ordered AlPSe0.5S3.5 (space group P-4) by HSE06+D3 -> net magnetic moment 0.00 μB/atom
LiMg2InO4 (space group P4/mmm) by r2SCAN+rVV10 -> net magnetic moment 0.00 μB/atom
Li6O2Te (space group Fm-3m) by DFT-HSE06 -> net magnetic moment 0.00 μB/atom
TiBe2C2 (space group P-3m1) by DFT-r2SCAN -> net magnetic moment 0.00 μB/atom
Sr3BiO (space group Pm-3m) by r2SCAN+rVV10 -> net magnetic moment 0.00 μB/atom
CaYNi4Si4 (space group P4mm) by DFT-r2SCAN -> net magnetic moment 0.00 μB/atom
Ga3AlSe6 (space group P2/m) by r2SCAN+rVV10 -> net magnetic moment 0.00 μB/atom
Cr7Nb5O24 (space group Cmm2) by DFT-r2SCAN (remark: the magnetic order is undecided) -> net magnetic moment 0.53 μB/atom
CaTi8O6 (space group P2/m) by DFT-r2SCAN -> net magnetic moment 0.00 μB/atom
Ba2NiPtO6 (space group P31m) by r2SCAN+U -> net magnetic moment 0.00 μB/atom
Y2Ac3Al3O12 (space group Ia-3d) by DFT-r2SCAN -> net magnetic moment 0.00 μB/atom
GaAlSe3 (space group Cmc21) by r2SCAN+rVV10 -> net magnetic moment 0.00 μB/atom